First-principles data

Within PBEsol+DMFT, Mg$_3$MnSn$_2$Br$_{18}$ in P$\bar{1}$ is found to have a largest screened d-shell local moment in the paramagnetic phase of 3.459 Bohr magnetons and a largest unscreened (instantaneous) d-shell local moment of 3.657 Bohr magnetons.

Within PBEsol+DMFT, LuMoN$_3$ in R3c is found to have a largest screened d-shell local moment in the paramagnetic phase of 0.021 Bohr magnetons and a largest unscreened (instantaneous) d-shell local moment of 1.643 Bohr magnetons.

Within PBEsol+DMFT, Fe10GaSn5 in Immm is found to have a largest screened d-shell local moment in the paramagnetic phase of 2.311 Bohr magnetons and a largest unscreened (instantaneous) d-shell local moment of 2.568 Bohr magnetons.

Within PBEsol+DMFT, LT-TiPtGe is found to have a largest screened d-shell local moment in the paramagnetic phase of 0.030 Bohr magnetons and a largest unscreened (instantaneous) d-shell local moment of 1.572 Bohr magnetons.

Co3Pt3Ni2 in Immm was studied in PBEsol+DMFT, where its largest screened d-shell local moment in the paramagnetic phase equals 1.303 Bohr magnetons, its largest unscreened (instantaneous) d-shell local moment equals 1.794 Bohr magnetons and its effective mass enhancement equals 2.730.

PtNiCu$_2$ in P4mm was studied in PBEsol+DMFT, where its largest screened d-shell local moment in the paramagnetic phase equals 0.288 Bohr magnetons, its largest unscreened (instantaneous) d-shell local moment equals 1.018 Bohr magnetons and its effective mass enhancement equals 1.556.

Within PBEsol+DMFT, a neutral Ba vacancy in BaLaNiBiO6 in Cm (40-atom cell) is found to have a largest screened d-shell local moment in the paramagnetic phase of 0.287 Bohr magnetons and a largest unscreened (instantaneous) d-shell local moment of 1.301 Bohr magnetons.

ordered MgCo$_2$As$_{1.5}$P$_{0.5}$ in Amm2 was studied in PBEsol+DMFT, where its largest screened d-shell local moment in the paramagnetic phase equals 0.246 Bohr magnetons, its largest unscreened (instantaneous) d-shell local moment equals 1.362 Bohr magnetons and its effective mass enhancement equals 1.448.

Mo2V2S7Se in P3m1 was studied in PBEsol+DMFT, where its largest screened d-shell local moment in the paramagnetic phase equals 0.495 Bohr magnetons and its largest unscreened (instantaneous) d-shell local moment equals 1.832 Bohr magnetons.

Within PBEsol+DMFT, Nb6InGa in Pm-3 is found to have a largest screened d-shell local moment in the paramagnetic phase of 0.188 Bohr magnetons, a largest unscreened (instantaneous) d-shell local moment of 1.746 Bohr magnetons and an effective mass enhancement of 1.143.

Within PBEsol+DMFT, the Y$_2$Pd$_6$B(0001) surface in R$\bar{3}$m (9.3 Å thick layer) is found to have a largest screened d-shell local moment in the paramagnetic phase of 0.020 Bohr magnetons, a largest unscreened (instantaneous) d-shell local moment of 0.736 Bohr magnetons and an effective mass enhancement of 1.009.

NbMoSeTe3 in P3m1 was studied in PBEsol+DMFT, where its largest screened d-shell local moment in the paramagnetic phase equals 0.291 Bohr magnetons and its largest unscreened (instantaneous) d-shell local moment equals 1.789 Bohr magnetons.

Within PBEsol+DMFT, Ni2SnO4 in Fd-3m is found to have a largest screened d-shell local moment in the paramagnetic phase of 1.868 Bohr magnetons and a largest unscreened (instantaneous) d-shell local moment of 1.904 Bohr magnetons.

Within PBEsol+DMFT, FePtPdNi5 in P4/mmm is found to have a largest screened d-shell local moment in the paramagnetic phase of 2.592 Bohr magnetons and a largest unscreened (instantaneous) d-shell local moment of 2.794 Bohr magnetons.

Within PBEsol+DMFT, La$_2$ZnCrO$_6$ in R$\bar{3}$ is found to have a largest screened d-shell local moment in the paramagnetic phase of 1.954 Bohr magnetons and a largest unscreened (instantaneous) d-shell local moment of 2.296 Bohr magnetons.

Within PBEsol+DMFT, a niobium dopant on a silicon site (site 2 of 4) in 8H-SiC in P6$_3$mc (x_Nb = 4.17%) is found to have a largest screened d-shell local moment in the paramagnetic phase of 0.345 Bohr magnetons and a largest unscreened (instantaneous) d-shell local moment of 1.640 Bohr magnetons.

Within PBEsol+DMFT, a (0001) film of Ti6Al2O (about 9 Å thick (on the ordered crystal's own axes), with Zr for the outermost Ti) is found to have a largest screened d-shell local moment in the paramagnetic phase of 0.194 Bohr magnetons, a largest unscreened (instantaneous) d-shell local moment of 1.636 Bohr magnetons and an effective mass enhancement of 1.077.

The (001) surface of wolframite-type FeMoO4 in P2/c (4.9 Å film) was studied in PBEsol+DMFT, where its largest screened d-shell local moment in the paramagnetic phase equals 3.797 Bohr magnetons and its largest unscreened (instantaneous) d-shell local moment equals 3.830 Bohr magnetons.

the Fe$_8$Co$_2$Si(100) surface in C2/m (13.7 Å thick layer) was studied in PBEsol+DMFT, where its largest screened d-shell local moment in the paramagnetic phase equals 2.608 Bohr magnetons and its largest unscreened (instantaneous) d-shell local moment equals 2.803 Bohr magnetons.

A molybdenum dopant on a gallium site in 3R-AgGaO$_2$ (1/7 substitution) was studied in PBEsol+DMFT, where its largest screened d-shell local moment in the paramagnetic phase equals 2.750 Bohr magnetons and its largest unscreened (instantaneous) d-shell local moment equals 2.926 Bohr magnetons.

Within PBEsol+DMFT, a gallium dopant on a germanium site in Cu2Sb-type MnAlGe in P4/nmm (1/8 substitution) is found to have a largest screened d-shell local moment in the paramagnetic phase of 1.922 Bohr magnetons and a largest unscreened (instantaneous) d-shell local moment of 2.559 Bohr magnetons.

Within PBEsol+DMFT, Ti$_4$CuNiAl$_6$ in P$\bar{3}$m1 is found to have a largest screened d-shell local moment in the paramagnetic phase of 0.404 Bohr magnetons, a largest unscreened (instantaneous) d-shell local moment of 1.688 Bohr magnetons and an effective mass enhancement of 1.326.

The (100) surface of Sc2MoGa5 in I4mm (6.1 Å film) was studied in PBEsol+DMFT, where its largest screened d-shell local moment in the paramagnetic phase equals 0.251 Bohr magnetons, its largest unscreened (instantaneous) d-shell local moment equals 1.819 Bohr magnetons and its effective mass enhancement equals 1.069.

A neutral sulfur vacancy (next to 3 Li, 2 Mn and 1 Sc) in Li$_2$ScMnS$_4$ in P2/m (32-atom simulation cell) was studied in PBEsol+DMFT, where its largest screened d-shell local moment in the paramagnetic phase equals 4.450 Bohr magnetons and its largest unscreened (instantaneous) d-shell local moment equals 4.497 Bohr magnetons.